{"compound": "hexagonal Cr3Os7C2", "space_group": "#187", "method": "r2SCAN meta-GGA", "D_calc [g/cc]": 17.49, "decomposition energy ΔE_d (compound minus competing phases) [meV atom⁻¹]": 58, "cohesive energy [eV per atom]": 6.82, "DOS(E_F) [per eV per atom]": 0.56}
{"compound": "orthorhombic Co2Pt", "space_group": "#62", "method": "r2SCAN meta-GGA", "D_calc [g/cc]": 13.82, "decomposition energy ΔE_d (compound minus competing phases) [meV atom⁻¹]": 40, "cohesive energy [eV per atom]": 5.10, "DOS(E_F) [per eV per atom]": 0.74}
{"compound": "monoclinic Al2CrV3O12", "space_group": "#12", "method": "r2SCAN+U", "D_calc [g/cc]": 3.84}
{"compound": "AlBO3", "space_group": "P-62c", "method": "r2SCAN meta-GGA", "D_calc [g/cc]": 3.39, "decomposition energy ΔE_d (compound minus competing phases) [meV atom⁻¹]": 28, "cohesive energy [eV per atom]": 6.57}
{"compound": "CaCu5", "space_group": "P6/mmm", "method": "DFT (PBEsol)", "D_calc [g/cc]": 6.84, "decomposition energy ΔE_d (compound minus competing phases) [meV atom⁻¹]": -25, "DOS(E_F) [per eV per atom]": 0.41}
{"compound": "rhombohedral Bi2Te3", "space_group": "R-3m", "method": "rev-vdW-DF2", "D_calc [g/cc]": 7.62, "decomposition energy ΔE_d (compound minus competing phases) [meV atom⁻¹]": -55, "lab value": "density = 7.73 g/cm³ (298 K)"}
{"compound": "monoclinic KCa3GaAl2Ge3O14", "space_group": "#8", "method": "r2SCAN+rVV10", "D_calc [g/cc]": 3.74, "cohesive energy [eV per atom]": 5.57}
{"compound": "NaTiO(PO4)", "space_group": "Pnma", "method": "r2SCAN meta-GGA", "D_calc [g/cc]": 3.26, "decomposition energy ΔE_d (compound minus competing phases) [meV atom⁻¹]": 21, "cohesive energy [eV per atom]": 5.70}
{"compound": "trigonal Y7Cu2P3S5", "space_group": "#156", "method": "r2SCAN meta-GGA", "D_calc [g/cc]": 4.84, "decomposition energy ΔE_d (compound minus competing phases) [meV atom⁻¹]": 93, "cohesive energy [eV per atom]": 5.48, "DOS(E_F) [per eV per atom]": 0.25}
{"compound": "hexagonal HoNbB4", "space_group": "#191", "method": "r2SCAN meta-GGA", "D_calc [g/cc]": 8.09, "decomposition energy ΔE_d (compound minus competing phases) [meV atom⁻¹]": -92, "DOS(E_F) [per eV per atom]": 0.16}
{"compound": "baddeleyite-type TiO2", "space_group": "P21/c", "method": "r2SCAN meta-GGA", "D_calc [g/cc]": 4.58, "decomposition energy ΔE_d (compound minus competing phases) [meV atom⁻¹]": 42, "cohesive energy [eV per atom]": 6.73, "lab value": "density = 4.72 g/cm³ (akaogiite); TiO2 (phase not stated): cohesive energy = 1913 kJ/mol (enthalpy of atomisation at 298.15 K)"}
{"compound": "tetragonal Sc11TiO16", "space_group": "#139", "method": "r2SCAN meta-GGA", "D_calc [g/cc]": 4.17, "decomposition energy ΔE_d (compound minus competing phases) [meV atom⁻¹]": 247, "cohesive energy [eV per atom]": 6.80, "DOS(E_F) [per eV per atom]": 0.12}
{"compound": "tetragonal Ti2NbGaH", "space_group": "#123", "method": "r2SCAN meta-GGA", "D_calc [g/cc]": 6.39, "cohesive energy [eV per atom]": 4.60, "DOS(E_F) [per eV per atom]": 0.815}
{"compound": "rhombohedral Y2Fe3Al", "space_group": "#166", "method": "r2SCAN meta-GGA", "D_calc [g/cc]": 5.89, "decomposition energy ΔE_d (compound minus competing phases) [meV atom⁻¹]": 55, "cohesive energy [eV per atom]": 4.42, "DOS(E_F) [per eV per atom]": 0.69}
{"compound": "cubic Ti(SeO3)2", "space_group": "#205", "method": "r2SCAN+rVV10", "D_calc [g/cc]": 3.87, "decomposition energy ΔE_d (compound minus competing phases) [meV atom⁻¹]": -45, "cohesive energy [eV per atom]": 4.72}
{"compound": "cubic V3W", "space_group": "#223", "method": "r2SCAN meta-GGA", "D_calc [g/cc]": 9.85, "decomposition energy ΔE_d (compound minus competing phases) [meV atom⁻¹]": 112, "cohesive energy [eV per atom]": 5.43, "DOS(E_F) [per eV per atom]": 1.36}
{"compound": "W2TeS3", "space_group": "R3m", "method": "r2SCAN+rVV10", "D_calc [g/cc]": 8.13, "decomposition energy ΔE_d (compound minus competing phases) [meV atom⁻¹]": 26, "cohesive energy [eV per atom]": 5.44}
{"compound": "CeCmO4", "space_group": "P21/m", "method": "r2SCAN meta-GGA", "D_calc [g/cc]": 9.92, "decomposition energy ΔE_d (compound minus competing phases) [meV atom⁻¹]": 140, "cohesive energy [eV per atom]": 6.42, "DOS(E_F) [per eV per atom]": 0.49}
{"compound": "orthorhombic Co7ZnB4", "space_group": "#38", "method": "r2SCAN meta-GGA", "D_calc [g/cc]": 8.22, "decomposition energy ΔE_d (compound minus competing phases) [meV atom⁻¹]": 74, "cohesive energy [eV per atom]": 5.07, "DOS(E_F) [per eV per atom]": 0.50}
{"compound": "cubic NaPb2IO6", "space_group": "#225", "method": "r2SCAN meta-GGA", "D_calc [g/cc]": 8.06, "cohesive energy [eV per atom]": 3.54}
{"compound": "orthorhombic Sc3Si2Se", "space_group": "#59", "method": "r2SCAN meta-GGA", "D_calc [g/cc]": 3.97, "decomposition energy ΔE_d (compound minus competing phases) [meV atom⁻¹]": 5, "cohesive energy [eV per atom]": 5.19, "DOS(E_F) [per eV per atom]": 0.50}
{"compound": "Ag2GaAlTe4", "space_group": "I-42m", "method": "r2SCAN+rVV10", "D_calc [g/cc]": 5.66, "decomposition energy ΔE_d (compound minus competing phases) [meV atom⁻¹]": 32, "cohesive energy [eV per atom]": 3.21}
{"compound": "IrAsS", "space_group": "R3m", "method": "r2SCAN+D4", "D_calc [g/cc]": 9.04, "decomposition energy ΔE_d (compound minus competing phases) [meV atom⁻¹]": 331, "lab value": "IrAsS (pyrite type, Pa-3): density = 10.23 g/cm³ (298 K, X-ray density)"}
{"compound": "CaCoGa2Al4", "space_group": "P4/mmm", "method": "r2SCAN meta-GGA", "D_calc [g/cc]": 4.10, "decomposition energy ΔE_d (compound minus competing phases) [meV atom⁻¹]": 30, "cohesive energy [eV per atom]": 3.75, "DOS(E_F) [per eV per atom]": 0.35}
{"compound": "orthorhombic LiGe", "space_group": "#74", "method": "r2SCAN meta-GGA", "D_calc [g/cc]": 3.89, "cohesive energy [eV per atom]": 2.94, "DOS(E_F) [per eV per atom]": 0.189, "lab value": "LiGe (I41/a): density = 3.75 g/cm³"}
{"compound": "tetragonal Ba3Hf2O7", "space_group": "#139", "method": "r2SCAN meta-GGA", "D_calc [g/cc]": 7.70, "decomposition energy ΔE_d (compound minus competing phases) [meV atom⁻¹]": -1, "cohesive energy [eV per atom]": 6.75}
{"compound": "rhombohedral Ba8Hf3Zr5O24", "space_group": "#166", "method": "r2SCAN meta-GGA", "D_calc [g/cc]": 6.96, "decomposition energy ΔE_d (compound minus competing phases) [meV atom⁻¹]": 0, "cohesive energy [eV per atom]": 6.91}
{"compound": "tetragonal NiIr2O6", "space_group": "#136", "method": "DFT-LDA", "D_calc [g/cc]": 10.15, "decomposition energy ΔE_d (compound minus competing phases) [meV atom⁻¹]": -21, "DOS(E_F) [per eV per atom]": 0.57}
{"compound": "NbNi2Zn", "space_group": "Fm-3m", "method": "revTPSS", "D_calc [g/cc]": 8.98, "DOS(E_F) [per eV per atom]": 0.99}
{"compound": "β-molybdenum diboride", "method": "r2SCAN meta-GGA", "D_calc [g/cc]": 7.14, "decomposition energy ΔE_d (compound minus competing phases) [meV atom⁻¹]": -51, "cohesive energy [eV per atom]": 6.45, "DOS(E_F) [per eV per atom]": 0.30, "lab value": "density = 7.12 g/cm³ (rhomb); MoB2 (phase not stated): cohesive energy = 446.1 kcal/mol (derived from formation enthalpy at 298 K)"}
{"compound": "tetragonal lithium indium sulfide", "space_group": "#141", "method": "r2SCAN meta-GGA", "D_calc [g/cc]": 4.06, "decomposition energy ΔE_d (compound minus competing phases) [meV atom⁻¹]": 79, "cohesive energy [eV per atom]": 3.53, "lab value": "LiInS2 (orthorhombic, Pna21): density = 3.54 g/cm³"}
{"compound": "monoclinic Ba4SrFeTa2O12", "space_group": "#8", "method": "r2SCAN+U", "D_calc [g/cc]": 6.87}